Computed values

gallium antimonide-I, Si substituting for Sb, net charge -1 e / GGA-PBEsol (remark: the host's gap nearly or wholly closes in this functional) / k_stretch(Si–Ga) for the 4 nearest Ga atoms: 6.2 eV/Å²